Formula & Case & Functional & Remark & Result \\
\hline
4H-SiC & Ag at the Si position, 4H polytype, charge 0, spin 3/2, on the hexagonal site of Si, about C3v symmetry, nucleus: Ag with 4 C at 2.14 to 2.15 Å, part of the defect and with the most spin & hybrid DFT (HSE06) & transition-metal guests' couplings missed their lab check; the orbital term is left out, and may be large & b(¹⁰⁷Ag) (A∥ = a + 2b) -0.01 MHz \\
perovskite BaTiO$_3$/BaZrO$_3$ (111) superlattice & 2 and 2 cation planes in turn, stress-free, space group P1, pseudocubic axes a ≤ b ≤ c, single domain at 0 K and fixed strain & DFT (PBEsol) & the same calculation in r2SCAN+rVV10 missed its lab check; a very soft mode makes the permittivity uncertain normal to the layers; functionals disagree on whether it's polar; the cell is polar, so this may be a frozen ferroelectric's response & lowest principal static dielectric constant 107; intermediate principal static relative permittivity 119; largest principal static dielectric constant 790 \\
shorted MIM capacitor with a wurtzite Al$_{0.67}$Sc$_{0.33}$N(0001) dielectric and W(110) electrodes & 10 cation planes thick, ordered alloy with zigzag chains of the rarer cation, bcc W strained to fit the film, abrupt single-domain model & TASK on r2SCAN+rVV10 geometries & the same calculation in r2SCAN+rVV10 missed its lab check; includes any change in the interface's bonding & ferroelectric modulation of the electron barrier height (polarisation away from minus towards the electrode) -0.56 eV \\
near-interface Si dangling bond with three O back-bonds at SiO$_2$/Si(001) & 3.1 Å into the amorphous SiO2 from interface 1, total charge 0, reaction: Si-H + H2O → Si-OH + H2 & r2SCAN + harmonic transition-state theory & one path at one site in one model; only H's modes are counted; no tunnelling; not checked against measurements & ratio of forward rate constants for H and D, k$_f$(H)/k$_f$(D), at 125 °C 3.8; ratio of forward rate constants for H and D, k$_f$(H)/k$_f$(D), at 400 °C 2.5; reverse H/D kinetic isotope effect at 125 °C 1.4; reverse H/D kinetic isotope effect at 400 °C 1.7 \\